First-principles data

1. Zr₆C₃N [C2]: LDA (remark: doubtful: it includes the strain energy of another functional's geometry) formation energy referenced to the Immm phases of Zr₃N₂ and Zr₃C₂ -13.66 meV/atom